Relaxed structures from a DFT study of ScCp2Cl adsorbed on Al/Sc-terminated Al3Sc(111) precovered with 6.9 Cl per nm²

They can include metastable forms and reference structures, such as a clean host or a free molecule. Learned potentials proposed many of the starting structures, and made any amorphous part.

A slab (Al84C10Cl15H10Sc29), relaxed in rev-vdW-DF2 with the first 56 atoms held:
148
Lattice="15.3199 0 0 -7.66 13.2674 0 0 0 27.5" pbc="T T F"
Sc 0 0 6
Al 7.66 0 6
Al 2.736 0.948 6
Al 10.396 0.948 6
Sc 5.471 1.895 6
Al 13.131 1.895 6
Al 0.547 2.843 6
Al 8.207 2.843 6
Al 3.283 3.791 6
Sc 10.943 3.791 6
Al -1.641 4.738 6
Al 6.019 4.738 6
Sc 1.094 5.686 6
Al 8.754 5.686 6
Al -3.83 6.634 6
Al 3.83 6.634 6
Al -1.094 7.581 6
Sc 6.566 7.581 6
Al 1.641 8.529 6
Al 9.301 8.529 6
Sc -3.283 9.477 6
Al 4.377 9.477 6
Al -0.547 10.424 6
Al 7.113 10.424 6
Al -5.471 11.372 6
Sc 2.189 11.372 6
Al -2.736 12.32 6
Al 4.924 12.32 6
Al 6.019 0.316 8.364
Al 13.678 0.316 8.364
Al 1.094 1.264 8.364
Sc 8.754 1.264 8.364
Al 3.83 2.211 8.364
Al 11.49 2.211 8.364
Sc -1.094 3.159 8.364
Al 6.566 3.159 8.364
Al 1.641 4.107 8.364
Al 9.301 4.107 8.364
Sc 4.377 5.054 8.364
Al 12.037 5.054 8.364
Al -0.547 6.002 8.364
Al 7.113 6.002 8.364
Al 2.189 6.95 8.364
Sc 9.848 6.95 8.364
Al -2.736 7.897 8.364
Al 4.924 7.897 8.364
Sc 0 8.845 8.364
Al 7.66 8.845 8.364
Al -4.924 9.793 8.364
Al 2.736 9.793 8.364
Al -2.189 10.74 8.364
Sc 5.471 10.74 8.364
Al 0.547 11.688 8.364
Al 8.207 11.688 8.364
Sc -4.377 12.636 8.364
Al 3.283 12.636 8.364
Sc 2.207 2.566 10.735
Al 12.552 3.484 10.68
Sc 7.654 4.436 10.721
Al 2.69 5.404 10.707
Al -4.385 8.221 10.695
Sc 3.299 8.198 10.675
Al 6.027 9.142 10.743
Al -1.653 9.164 10.678
Al -3.828 11.059 10.683
Al 6.594 12.043 10.687
Al 1.663 12.903 10.677
Al 4.404 0.64 10.799
Al -0.544 1.58 10.778
Al 7.094 1.603 10.78
Al 9.867 2.531 10.78
Al 4.924 3.441 10.765
Al 0.014 4.429 10.758
Al 10.401 5.384 10.765
Sc -2.201 6.337 10.839
Al 5.472 6.331 10.752
Al 0.528 7.273 10.799
Al 8.215 7.28 10.784
Al 1.092 10.087 10.779
Sc 8.761 10.126 10.807
Al 3.82 11.071 10.758
Sc -1.098 11.986 10.815
Al -6.011 12.961 10.767
Sc 12.048 0.631 10.861
Al 7.804 0.076 12.928
Al -1.643 4.57 12.922
Al 2.721 0.894 12.953
Al 5.948 4.791 12.961
Al 8.801 5.714 13.042
Al 1.642 8.523 12.984
Sc -3.285 9.482 13.044
Al 4.336 9.478 12.993
Al 6.985 10.459 13.032
Al 10.316 0.987 13.123
Al 13.233 1.949 13.141
Al 0.592 2.802 13.068
Al 8.237 2.892 13.063
Al 3.355 3.904 13.118
Al 3.735 6.576 13.076
Al 9.389 8.497 13.128
Sc 10.968 3.827 13.22
Sc 6.526 7.604 13.172
Al -1.109 7.702 13.217
Al -0.565 10.343 13.183
Al -5.38 11.377 13.204
Sc 2.178 11.361 13.223
Al 4.95 12.212 13.158
Al -2.819 12.275 13.18
Sc -7.632 13.22 13.232
Sc 5.506 1.881 13.347
Sc 1.014 5.685 13.291
Al -3.875 6.723 13.263
Cl 7.161 5.804 14.936
Cl 4.608 7.987 14.977
Cl 7.764 9.054 14.95
Cl 14.014 1.032 15.15
Cl 10.773 2.102 15.125
Cl 7.328 2.556 15.13
Cl 3.932 2.938 15.128
Cl 0.816 3.842 15.117
Cl 11.56 5.424 15.215
Cl -0.349 6.845 15.227
Cl 0.497 11.045 15.156
Cl 3.792 11.905 15.168
Cl -6.333 12.144 15.211
Cl -2.285 13.196 15.187
Cl -3.218 9.583 15.624
H 9.795 7.527 16.396
H -0.259 9.025 17.121
C 9.978 7.8 17.433
H 9.124 9.862 17.568
H -1.383 11.422 17.583
Sc -3.249 8.954 18.002
C -0.825 9.301 18.008
C 9.627 9.026 18.052
H 11.035 5.994 18.223
C -1.416 10.565 18.253
C 10.64 6.994 18.395
C -1.129 8.453 19.108
H -0.815 7.416 19.221
C 10.071 8.979 19.401
C -2.088 10.5 19.503
C 10.689 7.717 19.614
C -1.896 9.2 20.038
H -2.638 11.312 19.977
H -5.372 9.764 20.144
H -4.202 7.363 20.547
H -2.273 8.841 20.992

A slab (Al84C10Cl15H10Sc29), relaxed in rev-vdW-DF2 with the first 56 atoms held:
148
Lattice="15.3199 0 0 -7.66 13.2674 0 0 0 27.5" pbc="T T F"
Sc 0 0 6
Al 7.66 0 6
Al 2.736 0.948 6
Al 10.396 0.948 6
Sc 5.471 1.895 6
Al 13.131 1.895 6
Al 0.547 2.843 6
Al 8.207 2.843 6
Al 3.283 3.791 6
Sc 10.943 3.791 6
Al -1.641 4.738 6
Al 6.019 4.738 6
Sc 1.094 5.686 6
Al 8.754 5.686 6
Al -3.83 6.634 6
Al 3.83 6.634 6
Al -1.094 7.581 6
Sc 6.566 7.581 6
Al 1.641 8.529 6
Al 9.301 8.529 6
Sc -3.283 9.477 6
Al 4.377 9.477 6
Al -0.547 10.424 6
Al 7.113 10.424 6
Al -5.471 11.372 6
Sc 2.189 11.372 6
Al -2.736 12.32 6
Al 4.924 12.32 6
Al 6.019 0.316 8.364
Al 13.678 0.316 8.364
Al 1.094 1.264 8.364
Sc 8.754 1.264 8.364
Al 3.83 2.211 8.364
Al 11.49 2.211 8.364
Sc -1.094 3.159 8.364
Al 6.566 3.159 8.364
Al 1.641 4.107 8.364
Al 9.301 4.107 8.364
Sc 4.377 5.054 8.364
Al 12.037 5.054 8.364
Al -0.547 6.002 8.364
Al 7.113 6.002 8.364
Al 2.189 6.95 8.364
Sc 9.848 6.95 8.364
Al -2.736 7.897 8.364
Al 4.924 7.897 8.364
Sc 0 8.845 8.364
Al 7.66 8.845 8.364
Al -4.924 9.793 8.364
Al 2.736 9.793 8.364
Al -2.189 10.74 8.364
Sc 5.471 10.74 8.364
Al 0.547 11.688 8.364
Al 8.207 11.688 8.364
Sc -4.377 12.636 8.364
Al 3.283 12.636 8.364
Sc 2.2 2.559 10.729
Al 12.555 3.485 10.68
Sc 7.663 4.438 10.729
Al 2.692 5.395 10.705
Al 5.475 6.338 10.747
Al -4.382 8.228 10.695
Sc 3.299 8.187 10.672
Al -1.654 9.165 10.676
Al -3.826 11.062 10.68
Al 6.586 12.043 10.687
Al 1.665 12.899 10.68
Al 4.407 0.645 10.792
Al -0.55 1.583 10.777
Al 7.1 1.6 10.775
Al 9.868 2.533 10.78
Al 4.926 3.441 10.758
Al 0.012 4.426 10.76
Al 10.407 5.39 10.777
Sc -2.195 6.338 10.835
Al 0.533 7.269 10.801
Al 8.216 7.281 10.81
Al 6.033 9.132 10.757
Al 1.097 10.083 10.785
Sc 8.756 10.134 10.801
Al 3.822 11.062 10.763
Sc -1.095 11.987 10.813
Al -6.017 12.96 10.767
Sc 12.044 0.632 10.861
Al 7.804 0.073 12.934
Al -1.644 4.572 12.923
Al 5.922 4.769 12.9
Al 2.723 0.9 12.955
Al 1.658 8.515 12.991
Sc -3.278 9.49 13.043
Al 4.339 9.48 12.964
Al 10.314 0.985 13.132
Al 13.229 1.951 13.136
Al 0.587 2.804 13.066
Al 8.233 2.886 13.07
Al 3.342 3.893 13.101
Al 8.797 5.712 13.084
Al 3.748 6.563 13.127
Al 9.408 8.517 13.095
Al 6.969 10.45 13.055
Sc 10.969 3.822 13.22
Al -3.869 6.726 13.25
Sc 6.534 7.561 13.241
Al -1.109 7.702 13.216
Al -0.557 10.343 13.175
Al -5.379 11.376 13.204
Sc 2.18 11.357 13.232
Al 4.949 12.21 13.156
Al -2.823 12.28 13.167
Sc -7.634 13.227 13.223
Sc 5.507 1.878 13.321
Sc 1.013 5.689 13.299
Cl 4.611 7.687 15.049
Cl 7.625 9.201 14.963
Cl 14 1.028 15.144
Cl 10.737 2.112 15.135
Cl 7.245 2.692 15.119
Cl 3.841 2.81 15.081
Cl 0.784 3.853 15.117
Cl 7.607 5.984 15.065
Cl 11.521 5.438 15.207
Cl -0.348 6.87 15.23
Cl 0.517 10.966 15.165
Cl 3.787 11.929 15.168
Cl -6.305 12.19 15.205
Cl -2.187 13.196 15.157
Cl -3.152 9.606 15.611
H 9.807 7.684 16.386
C 9.969 7.965 17.424
H -0.266 9.09 17.447
H -1.344 11.552 17.386
H 9.011 9.981 17.556
Sc -3.324 9.218 18.03
C 9.552 9.17 18.042
H 11.107 6.212 18.22
C -0.903 9.524 18.215
C -1.47 10.822 18.183
C 10.661 7.191 18.391
C -1.339 8.885 19.408
C 9.981 9.14 19.396
C -2.26 10.986 19.352
C 10.661 7.912 19.613
H -2.826 11.876 19.62
H -1.073 7.879 19.729
C -2.166 9.795 20.116
H -5.51 9.916 20.139
H -4.217 7.58 20.548
H -2.651 9.611 21.071

A slab (Al84C10Cl15H10Sc29), relaxed in rev-vdW-DF2 with the first 56 atoms held:
148
Lattice="15.3199 0 0 -7.66 13.2674 0 0 0 27.5" pbc="T T F"
Sc 0 0 6
Al 7.66 0 6
Al 2.736 0.948 6
Al 10.396 0.948 6
Sc 5.471 1.895 6
Al 13.131 1.895 6
Al 0.547 2.843 6
Al 8.207 2.843 6
Al 3.283 3.791 6
Sc 10.943 3.791 6
Al -1.641 4.738 6
Al 6.019 4.738 6
Sc 1.094 5.686 6
Al 8.754 5.686 6
Al -3.83 6.634 6
Al 3.83 6.634 6
Al -1.094 7.581 6
Sc 6.566 7.581 6
Al 1.641 8.529 6
Al 9.301 8.529 6
Sc -3.283 9.477 6
Al 4.377 9.477 6
Al -0.547 10.424 6
Al 7.113 10.424 6
Al -5.471 11.372 6
Sc 2.189 11.372 6
Al -2.736 12.32 6
Al 4.924 12.32 6
Al 6.019 0.316 8.364
Al 13.678 0.316 8.364
Al 1.094 1.264 8.364
Sc 8.754 1.264 8.364
Al 3.83 2.211 8.364
Al 11.49 2.211 8.364
Sc -1.094 3.159 8.364
Al 6.566 3.159 8.364
Al 1.641 4.107 8.364
Al 9.301 4.107 8.364
Sc 4.377 5.054 8.364
Al 12.037 5.054 8.364
Al -0.547 6.002 8.364
Al 7.113 6.002 8.364
Al 2.189 6.95 8.364
Sc 9.848 6.95 8.364
Al -2.736 7.897 8.364
Al 4.924 7.897 8.364
Sc 0 8.845 8.364
Al 7.66 8.845 8.364
Al -4.924 9.793 8.364
Al 2.736 9.793 8.364
Al -2.189 10.74 8.364
Sc 5.471 10.74 8.364
Al 0.547 11.688 8.364
Al 8.207 11.688 8.364
Sc -4.377 12.636 8.364
Al 3.283 12.636 8.364
Sc 3.292 8.19 10.631
Sc 2.227 2.542 10.742
Al 4.957 3.451 10.664
Al 12.593 3.462 10.698
Al 0.014 4.407 10.716
Al 10.426 5.344 10.747
Al 2.725 5.363 10.745
Al -1.673 9.128 10.712
Al -3.798 11.047 10.741
Al 3.804 11.063 10.745
Al 6.574 12.039 10.684
Al 1.639 12.909 10.708
Al -6.043 12.97 10.745
Al 4.405 0.654 10.755
Al -0.554 1.598 10.754
Al 7.131 1.579 10.761
Al 9.865 2.532 10.779
Sc 7.666 4.43 10.768
Sc -2.168 6.292 10.815
Al 5.478 6.346 10.757
Al 8.177 7.247 10.79
Al 0.551 7.253 10.768
Al -4.368 8.22 10.788
Al 6.033 9.138 10.78
Al 1.1 10.067 10.777
Sc 8.749 10.123 10.818
Sc -1.076 11.965 10.781
Sc 12.019 0.625 10.858
Al 5.874 4.74 12.918
Al 4.315 9.505 12.903
Al 7.705 0.075 12.999
Al 0.526 2.812 12.978
Al -1.578 4.564 12.997
Al 3.781 6.633 13.024
Al 1.659 8.491 12.99
Al 9.344 8.453 13.042
Al -5.441 11.513 13.023
Al 2.749 0.969 13.075
Al 10.257 0.99 13.133
Al 13.195 1.939 13.142
Al 8.22 2.892 13.109
Al 3.349 3.895 13.057
Al 8.839 5.705 13.14
Al -0.5 10.275 13.133
Al 6.97 10.445 13.111
Al 4.942 12.204 13.134
Al -2.731 12.355 13.065
Sc 15.306 0.011 13.173
Sc 5.483 1.932 13.189
Sc 10.988 3.793 13.229
Sc 1.048 5.686 13.236
Al -3.82 6.636 13.152
Al -1.117 7.667 13.206
Sc -3.284 9.509 13.211
Sc 2.178 11.355 13.22
Sc 6.532 7.56 13.343
Cl 13.942 0.964 15.133
Cl 3.826 1.413 15.101
Cl 7.055 2.626 15.117
Cl 2.248 4.378 15.084
Cl 4.53 7.253 15.093
Cl -5.002 8.891 15.079
Cl 7.012 9.411 15.14
Cl 0.508 10.996 15.132
Cl -2.772 11.28 15.104
Cl 3.752 11.986 15.143
Cl -6.342 12.148 15.077
Cl 10.646 2.141 15.169
Cl 7.762 6.082 15.152
Cl 11.681 5.476 15.395
Cl -0.257 6.683 15.374
H -0.469 3.503 15.971
H -2.518 8.814 16.301
C -0.78 3.766 16.978
H 12.446 2.991 17.071
C -2.468 8.324 17.268
Sc -1.841 5.949 17.361
H 10.781 7.523 17.544
C 13.275 3.5 17.557
H 1.038 4.78 17.804
C 0.013 4.44 17.945
C -3.528 7.649 17.925
H -0.343 8.676 17.866
C -1.319 8.252 18.096
C -2.043 4.023 18.875
C -0.763 4.589 19.118
C -3.029 7.144 19.151
C -1.664 7.528 19.26
H 12.455 3.971 19.585
H -3.597 6.584 19.89
H -0.431 5.043 20.047
H -1.006 7.321 20.099

A slab (Al84C10Cl15H10Sc29), relaxed in rev-vdW-DF2 with the first 56 atoms held:
148
Lattice="15.3199 0 0 -7.66 13.2674 0 0 0 27.5" pbc="T T F"
Sc 0 0 6
Al 7.66 0 6
Al 2.736 0.948 6
Al 10.396 0.948 6
Sc 5.471 1.895 6
Al 13.131 1.895 6
Al 0.547 2.843 6
Al 8.207 2.843 6
Al 3.283 3.791 6
Sc 10.943 3.791 6
Al -1.641 4.738 6
Al 6.019 4.738 6
Sc 1.094 5.686 6
Al 8.754 5.686 6
Al -3.83 6.634 6
Al 3.83 6.634 6
Al -1.094 7.581 6
Sc 6.566 7.581 6
Al 1.641 8.529 6
Al 9.301 8.529 6
Sc -3.283 9.477 6
Al 4.377 9.477 6
Al -0.547 10.424 6
Al 7.113 10.424 6
Al -5.471 11.372 6
Sc 2.189 11.372 6
Al -2.736 12.32 6
Al 4.924 12.32 6
Al 6.019 0.316 8.364
Al 13.678 0.316 8.364
Al 1.094 1.264 8.364
Sc 8.754 1.264 8.364
Al 3.83 2.211 8.364
Al 11.49 2.211 8.364
Sc -1.094 3.159 8.364
Al 6.566 3.159 8.364
Al 1.641 4.107 8.364
Al 9.301 4.107 8.364
Sc 4.377 5.054 8.364
Al 12.037 5.054 8.364
Al -0.547 6.002 8.364
Al 7.113 6.002 8.364
Al 2.189 6.95 8.364
Sc 9.848 6.95 8.364
Al -2.736 7.897 8.364
Al 4.924 7.897 8.364
Sc 0 8.845 8.364
Al 7.66 8.845 8.364
Al -4.924 9.793 8.364
Al 2.736 9.793 8.364
Al -2.189 10.74 8.364
Sc 5.471 10.74 8.364
Al 0.547 11.688 8.364
Al 8.207 11.688 8.364
Sc -4.377 12.636 8.364
Al 3.283 12.636 8.364
Al 7.103 1.593 10.735
Sc 2.169 2.559 10.738
Al 4.928 3.406 10.694
Al 12.575 3.483 10.693
Sc 7.648 4.422 10.749
Al -0.001 4.452 10.694
Al -4.372 8.22 10.694
Sc 3.299 8.226 10.729
Al 6.08 9.117 10.743
Al -1.638 9.159 10.69
Al -3.818 11.055 10.681
Al 3.811 11.056 10.749
Al 1.657 12.892 10.699
Al 4.396 0.637 10.779
Sc 12.014 0.636 10.756
Al -0.537 1.589 10.765
Al 9.857 2.525 10.787
Al 2.739 5.359 10.807
Al 10.42 5.367 10.782
Sc -2.191 6.339 10.831
Al 5.482 6.355 10.767
Al 0.538 7.261 10.764
Al 8.224 7.255 10.817
Al 1.069 10.083 10.754
Sc 8.775 10.129 10.786
Sc -1.1 11.992 10.809
Al 6.58 12.067 10.777
Al -6.031 12.965 10.811
Al 7.798 0.068 12.948
Al 13.17 1.979 12.914
Al 5.853 4.692 12.904
Al 2.811 0.951 12.968
Al -1.585 4.61 12.963
Al 1.56 8.467 12.958
Al 9.434 8.497 13.046
Al 4.425 9.56 13.014
Al 7.014 10.404 13.03
Al 8.234 2.848 13.088
Al 0.456 2.862 13.064
Al 8.81 5.676 13.078
Al 3.794 6.648 13.088
Sc -3.267 9.474 13.059
Al 4.92 12.306 13.091
Al 10.348 0.908 13.16
Al 3.338 3.745 13.174
Sc 1.069 5.674 13.247
Al -3.858 6.701 13.233
Al -0.575 10.328 13.167
Sc 2.179 11.346 13.171
Al -5.373 11.377 13.185
Al -2.805 12.268 13.179
Sc 5.519 1.836 13.275
Sc 10.98 3.787 13.258
Sc 6.553 7.519 13.301
Al -1.106 7.66 13.256
Sc -7.647 13.251 13.354
Cl 7.37 9.274 15.038
Cl 0.575 1.853 15.104
Cl 7.09 2.768 15.118
Cl 7.857 6.044 15.108
Cl 4.709 7.098 15.131
Cl 3.396 10.119 15.053
Cl 0.373 11.446 15.052
Cl 5.153 0.112 15.201
Cl 10.784 2.053 15.164
Cl 2.417 4.571 15.15
Cl 11.526 5.406 15.207
Cl -0.385 6.573 15.22
Cl -6.193 11.999 15.215
Cl 5.757 12.869 15.15
Cl -3.169 9.64 15.618
H 9.731 7.792 16.406
H -0.216 9.035 16.95
C 9.971 8.007 17.444
H -1.248 11.424 17.636
H 9.264 10.112 17.687
C -0.731 9.264 17.881
Sc -3.167 8.985 17.987
H 10.922 6.101 18.129
C 9.725 9.227 18.123
C -1.271 10.522 18.245
C 10.605 7.119 18.352
C -1.001 8.348 18.934
H -0.711 7.299 18.956
C -5.113 9.094 19.453
C -1.878 10.386 19.523
C 10.744 7.787 19.596
C -1.697 9.046 19.954
H -2.375 11.177 20.082
H -5.16 9.854 20.231
H -4.144 7.366 20.5
H -2.034 8.63 20.899

A slab (Al84C10Cl15H10Sc29), relaxed in rev-vdW-DF2 with the first 56 atoms held:
148
Lattice="15.3199 0 0 -7.66 13.2674 0 0 0 27.5" pbc="T T F"
Sc 0 0 6
Al 7.66 0 6
Al 2.736 0.948 6
Al 10.396 0.948 6
Sc 5.471 1.895 6
Al 13.131 1.895 6
Al 0.547 2.843 6
Al 8.207 2.843 6
Al 3.283 3.791 6
Sc 10.943 3.791 6
Al -1.641 4.738 6
Al 6.019 4.738 6
Sc 1.094 5.686 6
Al 8.754 5.686 6
Al -3.83 6.634 6
Al 3.83 6.634 6
Al -1.094 7.581 6
Sc 6.566 7.581 6
Al 1.641 8.529 6
Al 9.301 8.529 6
Sc -3.283 9.477 6
Al 4.377 9.477 6
Al -0.547 10.424 6
Al 7.113 10.424 6
Al -5.471 11.372 6
Sc 2.189 11.372 6
Al -2.736 12.32 6
Al 4.924 12.32 6
Al 6.019 0.316 8.364
Al 13.678 0.316 8.364
Al 1.094 1.264 8.364
Sc 8.754 1.264 8.364
Al 3.83 2.211 8.364
Al 11.49 2.211 8.364
Sc -1.094 3.159 8.364
Al 6.566 3.159 8.364
Al 1.641 4.107 8.364
Al 9.301 4.107 8.364
Sc 4.377 5.054 8.364
Al 12.037 5.054 8.364
Al -0.547 6.002 8.364
Al 7.113 6.002 8.364
Al 2.189 6.95 8.364
Sc 9.848 6.95 8.364
Al -2.736 7.897 8.364
Al 4.924 7.897 8.364
Sc 0 8.845 8.364
Al 7.66 8.845 8.364
Al -4.924 9.793 8.364
Al 2.736 9.793 8.364
Al -2.189 10.74 8.364
Sc 5.471 10.74 8.364
Al 0.547 11.688 8.364
Al 8.207 11.688 8.364
Sc -4.377 12.636 8.364
Al 3.283 12.636 8.364
Sc -2.16 6.317 10.648
Al -0.526 1.562 10.667
Al 7.103 1.585 10.707
Al 9.869 2.531 10.726
Al 5.479 6.332 10.711
Al 8.198 7.237 10.669
Al 0.566 7.254 10.741
Al -4.351 8.186 10.743
Al -1.639 9.178 10.745
Al 6.036 9.178 10.735
Al 1.114 10.148 10.678
Al -3.832 11.014 10.706
Al 4.396 0.645 10.786
Sc 12.083 0.651 10.778
Sc 2.167 2.53 10.758
Al 4.939 3.48 10.782
Al 12.572 3.485 10.752
Al 0.007 4.435 10.752
Al 2.742 5.377 10.79
Al 10.392 5.382 10.804
Sc 3.285 8.222 10.796
Sc 8.765 10.063 10.781
Al 3.822 11.064 10.766
Al 6.592 12.022 10.755
Al -6.016 12.95 10.765
Al 1.644 12.976 10.771
Sc 7.66 4.419 10.856
Sc -1.103 11.999 10.862
Al 10.378 0.931 12.999
Al 8.269 2.678 13.001
Al 0.42 2.871 13.036
Al -1.681 4.74 12.989
Al -3.795 6.641 12.993
Al -1.112 7.586 12.984
Sc 6.6 7.615 13.049
Al 1.523 8.569 13.035
Al -5.439 11.4 13.038
Al 7.724 0.047 13.146
Al 2.744 0.974 13.089
Al 13.213 2.011 13.138
Al 3.333 3.819 13.053
Al 9.377 8.36 13.093
Al 4.4 9.506 13.096
Al 7.112 10.448 13.078
Al 4.95 12.3 13.095
Al -2.877 12.372 13.116
Sc 0.007 0.023 13.181
Sc 1.086 5.706 13.177
Al 3.947 6.626 13.169
Sc -3.258 9.466 13.169
Al -0.512 10.315 13.155
Sc 2.189 11.361 13.188
Sc 5.492 1.943 13.254
Sc 10.921 3.81 13.252
Al 5.99 4.851 13.314
Al 8.732 5.771 13.259
Cl 1.663 3.862 14.94
Cl -0.854 6.067 14.953
Cl 2.325 7.14 14.966
Cl -5.094 9.584 14.99
Cl 5.248 0.2 15.138
Cl 1.659 0.503 15.112
Cl 12.09 2.508 15.146
Cl 6.884 9.15 15.073
Cl -1.706 10.011 15.149
Cl 3.512 10.261 15.118
Cl 0.835 12.376 15.142
Cl 6.022 12.765 15.115
Cl 6.044 3.526 15.229
Cl 9.514 4.737 15.188
H 9.197 1.747 16.359
H 10.855 0.071 16.544
C 8.764 1.984 17.328
H 7.082 0.517 17.492
C 3.387 13.115 17.589
C 7.653 1.336 17.926
H 2.147 11.284 17.939
H 10.066 3.652 18.056
H 12.456 1.476 18.189
C 9.223 2.983 18.223
C 2.837 12.034 18.325
C 11.888 0.587 18.457
C 7.407 1.957 19.181
Sc 9.602 0.826 19.357
C 8.377 2.971 19.365
C 3.36 12.09 19.645
C 4.215 13.215 19.728
H 6.641 1.675 19.898
H 8.477 3.601 20.245
H 3.114 11.419 20.463
H 12.403 0.278 20.62
Cl 9.145 0.622 21.668
